Calculated properties

At the r2SCAN-L level, Ba2SrCaSeS3 (Pm) (remark: doubtful: it includes the strain energy of another functional's geometry) shows an energy of mixing from Ba2SrCaSe4 and Ba2SrCaS4 in the P2/m structure of 3.719 meV/atom.